When triclinic ZnLi10P4S16 (P1, triclinic) is calculated with HSE06, the calculated band gap is 3.83 eV. When orthorhombic AlSr2Si3 (Imm2, orthorhombic) is calculated with r2SCAN, the energy of formation is -0.41 eV/atom. We ran r2SCAN+rVV10 on C10H14CuIS2 (C2/m) and found that its mean Bader basin volume (Cu) is 14.3 Å³, its mean Bader basin volume (C) is 10.6 Å³, its mean Bader basin volume (H) is 6.8 Å³, its mean Bader basin volume (S) is 21.8 Å³ and its mean Bader basin volume (I) is 49.5 Å³. When orthorhombic NaAs4O6Br (Pnma, orthorhombic) is calculated with r2SCAN+rVV10, the quadrupole coupling size (Br) is 36.4 MHz and the highest NQR line (Br) is 18.2 MHz.